compound  space group  system  theory  remark  result
BaSrTiPbO6  Cm, No. 8  -  r²SCANh  doubtful: it includes the strain energy of another functional's geometry  energy of mixing from BaSrPb2O6 and BaSrTi2O6 in the Imm2 structure 17.88 meV/atom
Zr2CN  P4/mmm  (110) surface, 9.2 Å film  LDA  doubtful: it includes the strain energy of another functional's geometry  surface energy 1.77 J/m²
ordered W0.5Mo0.5S2  P-6m2, No. 187  substitutional Cr impurity at the Mo site, site fraction 1/4  PBE  doubtful: it includes the strain energy of another functional's geometry  substitution energy 0.86 eV
ordered In0.4Ga0.6P0.4As0.6 (010)  Imm2, No. 44  6.1 Å slab  LDA  doubtful: it includes the strain energy of another functional's geometry  surface energy 0.84 J/m²
Hg2SSe  P3m1  (11-20) surface, 6.5 Å film  PBE  -  surface energy 0.14 J/m²
ordered Ga1.5Al0.5O3  R3, No. 146  substitutional Zn impurity at the Ga site (site 1 of 3), site fraction 1/12  r²SCAN+rVV10  -  net spin moment of the cell 1 μB; largest spin moment on one atom 0.126 μB
ordered Al0.5InGa0.5O3  R3, No. 146  -  LDA  doubtful: it includes the strain energy of another functional's geometry  energy of mixing from In3GaO6 and Al3GaO6 in the R3 structure 12.54 meV/atom
Sr2ZrRuO6  I4/m  F substituting for O (4-fold site), 16.7% F  r2SCAN  -  density of states within about 0.4 eV of the Fermi level 0.228 states/eV per atom; spin polarisation near the Fermi level -66.65 %; net spin moment of the cell 1 μB; largest spin moment on one atom 0.791 μB